Computed values

Crystal, Space group, System, Method, Remark, Result
Ag-doped (11-23)[1-100] symmetric tilt GB in hcp Ru, -, one solute atom per 0.83 nm², PBEsol, the same calculation in r2SCAN missed its lab check, "minimum segregation energy over all sites, relative to a substitutional site in bulk Ru (negative if bound) -1.20 eV"
"fluorinated hexagonal La2O3(0001), with 15.0 F per nm²", -, "band of the antisymmetric La-O stretch of O bonded to three La (one mode per cell), 1.2 nm² cell", rev-vdW-DF2, one of several forms of this termination, bond length averaged over the stretching bonds 2.340 Å
(101) face of α-cristobalite (SiO2) bearing 4.9 single silanols (≡Si–OH) per square nanometre, -, "reaction O-H* + ZnMe2 → O-ZnMe* + CH4 (first ligand exchange), 1.63 nm² cell", HSE06-D3(BJ)//r2SCAN+rVV10 with a CCSD(T) cluster correction, r2SCAN+rVV10 missed its lab check on barriers, E(TS) − E(adsorbed reactants) 0.66 eV; saddle-point energy relative to the reactant asymptote 0.05 eV; E(TS) − E(adsorbed products) 1.63 eV; overall energy barrier including desorption (largest rise from any state to a subsequent one) 0.66 eV
hafnium oxide, Pca21, "Y–Al defect pair (Y_Hf–Al_Hf), charge -1, spin 1/2, about C1 symmetry, nucleus: Hf with 7 O at 2.02 to 2.29 Å, 2.29 Å from the atom with the most spin", PBEsol on HSE06 geometries, this charge is never the stable one; the electron may be partly the host's own, integrated spin magnetization in the atom's Voronoi volume -0.006 electrons
(0001)-oriented β-Si3N4 with 6.0 NH2 and 6.0 NH surface species per nm², -, "band of the symmetric N-H stretch of NH2 bonded to Si (one mode per cell) at the reacting site after the step N-H* + Hf(NMe2)4 → N-Hf(NMe2)3* + HNMe2, 1.5 nm² cell", PBEsol, such values missed their lab check in r2SCAN+rVV10; the product may have lower forms, harmonic vibrational wavenumber ν̃ 3392 cm⁻¹
pristine tungsten (110) substrate, -, "surface W atom (bonded to 10 W, and to B and Cl of the adsorbate; level with the adsorbate-free surface's top heavy atom; one of 2 alike) beside the adsorbed product of the step BCl3 → BCl2* + Cl*, coverage 0.88 per nm²", r2SCAN+rVV10, the product may have lower forms, minimum W–W bond length 2.65 Å; longest W-W bond distance 3.26 Å; length of the W-B bond to the adsorbed species 2.49 Å; length of the W-Cl bond to the adsorbed species 2.57 Å
beta-gallium oxide, -, "Li–Ca defect pair (Li_i–Ca_Ga), charge +1, spin 1/2, on the Ga site with 6 O at a mean 2.00 Å, about C1 symmetry, nucleus: Ga with 6 O at 1.94 to 2.07 Å, 2.07 Å from the atom with the most spin", HSE06, the isotropic part lacks core polarization, "⁶⁹Ga isotropic hyperfine coupling -43.6 MHz; b(⁶⁹Ga) (axial hf term, A∥ = a + 2b) -0.49 MHz"
Mg interstitial in a-La2Si2O7, -, Fermi level at mid-gap, PBEsol on r2SCAN geometries, not checked against measurements; a learned potential made the glass, energetically favored charge state 2 e
InGaZnO4 in the amorphous phase, -, "Ga atom (bonded to 4 O; 3.86 Å from the defect) at an O vacancy with one H 2.1 Å away (charge -1; as H on metal; the missing O was bonded to 1 Ga and 2 Zn; the metals nearest to the vacant site are Zn at 1.4 Å, Ga at 1.6 Å, Zn at 2.8 Å, Zn at 3.4 Å and Zn at 3.6 Å)", LAK on r2SCAN geometries, "such values missed their lab check; a learned potential made the glass; metals trap two of the electrons, and in HSE06 such forms are almost never as stable as charge +1", nuclear quadrupole coupling constant C_Q of ⁷¹Ga -16.2 MHz
"dimerized Si0.5Ge0.5(100) with OH at the Si end and H at the Ge end of each dimer, on alternating sides of the row", -, "etch step (*Ge)2(*GeH)Si(OH) + H2O(g) → (*Ge)2Si(OH)2 + *GeH2 (H2O breaking the Si-Ge dimer bond), at the Si that starts bonded to O at 1.66, Ge at 2.39, Ge at 2.39 and Ge at 2.46 Å, whose 2.46 Å bond breaks, 1.22 nm² cell", rev-vdW-DF2//r2SCAN+rVV10, not checked against measurements; one random arrangement of the alloy, E_ads of the reactant (negative if bound) -0.58 eV; E(product) − E(separated reactants) -0.82 eV; E(product) − E(separated reactants) at the best site found -0.92 eV
tetragonal SrTiO3, I4/mcm, "Mo on Ti's site, net spin 1 μB at charge +1 and 2 μB at charge 0", r2SCAN, "the carrier changes its orbital on the way; depends on the cell's size; may include a distortion of the host itself; from an extrapolated curve; such barriers missed their lab check, and real ones can be far lower", Marcus activation energy for electron capture by the defect in charge state +1 0.07 eV; classical hole capture barrier at charge 0 from the configuration coordinate diagram 0.89 eV; Marcus barrier height for hole trapping at the defect with charge 0 0.97 eV
otherwise H-terminated Si(110), -, "band of the bend of SiH bonded to three Si (4 modes per cell) beside the reacting site before the step SiH3Cl(g) → SiH3* + Cl* (at two bonded surface atoms (bare Si and bare Si)), 1.3 nm² cell", r2SCAN+rVV10, -, harmonic band position averaged over modes with intensities as weights 631 cm⁻¹; ν̃_harm with H replaced by ²H 471 cm⁻¹
ordered PbZr0.5Ti0.5O3, R3m, "Fe substitutional on Pb, on the 3a site with 9 O neighbours at a mean 2.77 Å", DD-RSH-CAM, -, "nearest-neighbour Fe–O distance, charge state +3 1.80 Å; Fe dopant offset from the lattice site at q = +3 1.60 Å; nearest-neighbour Fe–O distance, charge state +1 1.91 Å; Fe dopant offset from the lattice site at q = +1 1.32 Å; nearest-neighbour Fe–O distance, charge state 0 2.02 Å; Fe dopant offset from the lattice site at q = 0 1.17 Å"
"Si dangling bond with one back bond each to Ge, O and Si near the SiO2/Si0.5Ge0.5(001) interface (Si0.5Ge0.5 strained to Si)", -, "0.7 Å into the Si0.5Ge0.5 from interface 2, total charge 0, reaction: Si-H + HF → Si-F + H2", RPBE, one path at one site in one model; the products have a lower arrangement; not checked against measurements, reverse barrier 1.51 eV; reaction energy (negative = exothermic) -0.33 eV
a 6-atom Al cluster on bare C54-TiSi2(001), -, "lowest form found, unreacted with the surface", PBEsol, "the same calculation in r2SCAN+rVV10 missed its lab check; a larger cell may hold a lower, longer shape; rests on an intact structure that is metastable against reacting with the surface; the thin slab distorts; the surface is metastable, as it has a lower form", E_b/n relative to isolated adatoms (positive = attractive) 0.47 eV; E_detach (one atom to an isolated adatom) 0.57 eV
4H-SiC, P63mc, "F on C's site next to Ga on Si's site, 4H polytype, charge +2, on the Si site with 4 C at 1.89 to 1.90 Å and the C site with 4 Si at 1.89 Å, atom: F with 2 Si at 1.88 to 2.06 Å and 1 Ga at 2.36 Å, part of the defect", PBEsol ΔSCF on r2SCAN geometries, "such values missed their lab check, which had only other elements", ΔE_B(F 1s) relative to F_C (q = +1) 0.50 eV
hydrogen interstitial close to the amorphous ZrO2/amorphous Al2O3 interface, -, "1.9 Å into the amorphous ZrO2 from interface 2, bonded to 1 O at charge +1, bonded to 2 Zr at charge -1", r2SCAN, "one site in one model; a metastable level in HSE06; the H stays a proton, with its electrons on the stack's own atoms; the same calculation in HSE06 missed its lab check", (0/-1) charge transition level above the VBM of amorphous ZrO2 2.78 eV
"amorphous mixed oxide of indium, gallium and zinc in the atomic proportions 1:1:2", -, "O atom (bonded to 2 Ga and 1 Zn at 1.86 to 1.93 Å), defect-free, quenched sample 8", r2SCAN, such values missed their lab check; a learned potential made the glass, ¹⁷O quadrupolar coupling constant C_Q 5.28 MHz; asymmetry η_Q of the quadrupole coupling tensor 0.22
a-InGaO (In:Ga = 3:1), -, "O atom (bonded to 3 In and 1 Ga; 2.93 Å from the defect) at interstitial H (charge -1; as a hydroxyl; nearest metals In at 2.4 Å, In at 2.6 Å, In at 2.8 Å, In at 2.8 Å and In at 3.5 Å)", LAK on r2SCAN geometries, "such values missed their lab check; a learned potential made the glass; it may ionize in a larger cell; metals trap two of the electrons, and in HSE06 such forms are almost never as stable as charge +1; includes a lasting rearrangement of the glass; the sign means little, as η is near 1", ¹⁷O quadrupolar coupling constant C_Q -2.91 MHz
"antipolar orthorhombic (Pbca) HfO2 with Gd on 12.5% of the cation sites, Si on 6.25% of the cation sites and compensating vacancies on 3.12% of the O sites", -, "stress-free, one quasi-random Hf26Gd4Si2O62 cell", r2SCAN, not checked against measurements; the polar phase is strongly distorted, energy relative to the polar orthorhombic Pca2_1 phase 9.0 meV per formula unit
bare rutile SnO2(110), -, "ordered monolayer of the thiol C7H8S (R-SH → RS* + H*, R = benzyl, H* on a surface anion), 4.66 molecules per nm², 2 per cell", optB88-vdW on rev-vdW-DF2 geometries, not checked against measurements; sensitive to the slab's thickness, SAM formation energy per molecule vs the unfunctionalized surface and gas-phase precursor (negative if exothermic) -1.85 eV
the reaction ZrCpCl3(g) + 2 SiH3CH3(g) → ZrSi2(s) + CpH(g) + 2 CH4(g) + 3 HCl(g), -, -, rev-vdW-DF2, "this method missed its lab check, putting depositions too far uphill", "electronic energy change of the reaction, ΔE 2.68 eV; reaction free energy ΔG(T = 200 °C, p_i = 1 bar for each gas) 1.15 eV; reaction free energy ΔG(T = 300 °C, p_i = 1 bar for each gas) 0.82 eV; reaction free energy ΔG(T = 400 °C, p_i = 1 bar for each gas) 0.50 eV"
(2×1)-reconstructed Ge(100) surface with each dimer atom capped by a single H, -, "etch step (*Ge)2(*GeH)Ge• + CH3F(g) → (*Ge)2(*GeH)GeF + CH3(g) (the dangling bond taking F from CH3F), 1.28 nm² cell", r2SCAN+rVV10, -, "r(Ge–F) (newly formed bond, product) 1.77 Å"
Ir(acac)3-based thermal ALD of iridium on iridium (211) with N2H4 as the reactant gas, -, "doses: 10 Pa for 2 s then 100 Pa for 10 s, with 5 s purges, acac: acetylacetonate", a mean-field microkinetic model on optB88-vdW//rev-vdW-DF2 (worse than guessing on published processes), "this model missed its lab check; every site acts as a step edge in the model; the model has no sink for the precursor's carbon, so any that stays limits growth; self-limited growth", net areal density of Ir atoms added per cycle at 400 °C 0.83 atoms/nm²
chlorine substituting for oxygen in amorphous indium gallium zinc oxide (In:Ga:Zn = 3:1:1), -, "at an O site originally bonded to In at 2.06 Å, In at 2.06 Å, In at 2.17 Å", DD-PBE0, a learned potential made the glass; not checked against measurements; one site in one model, "Fermi level, counted upwards from the conduction band minimum, at which the ion takes two electrons and parts into a neutral O vacancy and a distant ion (charge +1) 0.09 eV"
a Ga dangling bond (backed by three N) near the interface of SiO2 on the polar faces of Al0.25Ga0.75N, -, "0.6 Å into the Al0.25Ga0.75N from interface 1, the metal face, (0001), of Al0.25Ga0.75N against SiO2, total charge 0, reaction: among the atoms of Ga-H + NH3, a step that breaks Ga-H, Ga-O and N-H and forms Al-N, Al-H, Ga-O and H-H", r2SCAN, one path at one site in one model; a more direct path may be much lower; the H2 is bound to the site; not checked against measurements, transition-state energy E_TS referenced to the isolated neutral passivated dangling bond and NH3(g) 0.15 eV
reaction Mo(Cp)* → Mo* + (Cp)* on Si-terminated Mo5Si3(110), -, -, harmonic transition-state theory on optB88-vdW//rev-vdW-DF2, the same calculation in rev-vdW-DF2 missed its lab check on barriers; the saddle has no imaginary mode on a rigid slab; a much lower path may exist, "log10 of the forward rate coefficient in s⁻¹ at 200 °C -19.4; log10 of the forward rate coefficient in s⁻¹ at 300 °C -14.0; log10 of the forward rate coefficient in s⁻¹ at 400 °C -10.1; log10(k_rev/s⁻¹) at 300 °C, per site at unit coverages 8.7"
"amorphous mixed oxide of indium, gallium and zinc in the atomic proportions 1:4:1", -, "O atom (bonded to 2 Ga and 1 Zn; 2.97 Å from the defect) at an O vacancy (charge 0; the missing O was bonded to 1 In, 2 Ga and 1 Zn; nearest metals Ga at 1.5 Å, Zn at 1.8 Å, In at 2.3 Å, Ga at 2.8 Å and Zn at 3.1 Å)", LAK on r2SCAN geometries, such values missed their lab check; a learned potential made the glass, ¹⁷O quadrupolar coupling constant C_Q 4.53 MHz
gas-phase dissociative ionization e⁻ + CoCp(vtms) → CoCp + SiMe3(vinyl)⁺ + 2 e⁻, -, vtms: vinyltrimethylsilane, PBE0-D3(BJ)//ωB97X-D3(BJ), not checked against measurements, thermodynamic threshold (T = 0 K) 10.94 eV
anatase titanium dioxide, I41/amd, "Cu substitutional on Ti, net spin 3 μB at charge 0 and 2 μB at charge -1", HSE06, the same atoms are lower as another defect; the host also self-traps holes; such energies were too low in their lab check, vertical photoionization energy for hole emission from charge state 0 1.91 eV
a-GaZnO (Ga:Zn = 5:1), -, "O atom (bonded to 3 Ga and 1 Zn; 3.33 Å from the defect) at interstitial H (charge +1; as a hydroxyl; nearest metals Ga at 2.3 Å, Zn at 2.4 Å, Zn at 2.8 Å, Ga at 3.0 Å and Ga at 3.3 Å)", HSE06 on r2SCAN geometries, such values missed their lab check; a learned potential made the glass, ¹⁷O quadrupolar coupling constant C_Q -1.94 MHz
wurtzite AlN with Li on 8.33% of the cation sites and V on 8.33% of the cation sites, -, "stress-free, one quasi-random Al40Li4V4N48 cell, uniform polarization reversal through the layered hexagonal structure", LDA, "not checked against measurements; a structure has almost no gap, so the k-mesh may be too coarse", polarization reversal barrier 53.6 meV per formula unit; end-point energy difference of the switching path (final minus initial) at fixed dopant arrangement -7.9 meV per formula unit